Q: What does ωB97X-D3(BJ) give for gaseous SiMe3(OAc)⁺ (doublet, cation of: (acetato)trimethylsilane)?
A: The length of the shortest bond between central Si and ligand C is 1.835 angstrom, the longest Si–C distance from the central atom to a ligand is 2.470 angstrom, the length of the shortest bond between central Si and ligand O is 1.779 angstrom, the longest Si–O distance from the central atom to a ligand is 1.843 angstrom, the smallest C–Si–C bond angle is 90 deg and the θ_max(C–Si–C) is 125 deg.

Q: What does PBE0-D3(BJ) give for gaseous Si(CH3)3(N(C(CH3)(NCH3))(CH3))?
A: The shortest silicon-carbon distance is 1.870 angstrom and the longest bonded Si-C distance is 1.88 angstrom.

Q: What does ωB97X-D3(BJ) give for gaseous SiMe2(OMe)⁻ (singlet, anion of: methoxodimethylsilicon)?
A: The length of the shortest bond between central Si and ligand C is 1.934 angstrom, the longest Si–C distance from the central atom to a ligand is 1.949 angstrom, the Si–O distance is 1.758 angstrom, the C–Si–C interatomic angle is 97 deg, the minimum C-Si-O angle is 96 deg and the widest angle at silicon between Si–C and Si–O bonds is 99 deg.

Task: estimate the ωB97X-D3(BJ) result for gaseous SiCpCl3⁻ (doublet, anion of: trichloro(cyclopentadienyl)silane).
Answer: length of the shortest bond between central Si and ligand C 1.931 angstrom, longest Si–C distance from the central atom to a ligand 3.755 angstrom, length of the shortest bond between central Si and ligand Cl 2.124 angstrom, longest Si–Cl distance from the central atom to a ligand 2.306 angstrom, smallest Cl–Si–Cl bond angle 98 deg and θ_max(Cl–Si–Cl) 155 deg

Q: What does ωB97X-D3(BJ) give for gaseous SiMe2(NMe2)⁻ (singlet, anion of: (dimethylamido)dimethylsilicon)?
A: The length of the shortest bond between central Si and ligand C is 1.944 angstrom, the longest Si–C distance from the central atom to a ligand is 1.956 angstrom, the Si–N distance is 1.827 angstrom, the C–Si–C interatomic angle is 97 deg, the minimum C-Si-N angle is 100 deg and the widest angle at silicon between Si–C and Si–N bonds is 102 deg.

Q: What does ωB97X-D3(BJ) give for gaseous SiCpCl3 (name: trichloro(cyclopentadienyl)silane)?
A: The length of the shortest bond between central Si and ligand C is 1.861 angstrom, the longest Si–C distance from the central atom to a ligand is 3.555 angstrom, the length of the shortest bond between central Si and ligand Cl is 2.024 angstrom, the longest Si–Cl distance from the central atom to a ligand is 2.036 angstrom, the smallest Cl–Si–Cl bond angle is 108 deg and the θ_max(Cl–Si–Cl) is 109 deg.

Task: estimate the PBE0-D3(BJ) result for gaseous SiMe3(CF3).
Answer: shortest centre–ligand Si–C bond length 1.863 angstrom, maximum Si-C distance between the central atom and its ligands 1.939 angstrom, IAO net atomic charge on the central silicon atom 1.14 e and QTAIM charge on the central Si 2.83 e

Q: What does r2SCAN meta-GGA give for SiC in P63mc (4H polytype, in tension along [0001], other stresses relaxed)?
A: The shortest Si–C bond length at peak stress among bonds present in the unstrained crystal is 1.89 angstrom and the largest separation of initially neighbouring silicon and carbon atoms at the highest stress reached is 2.24 angstrom.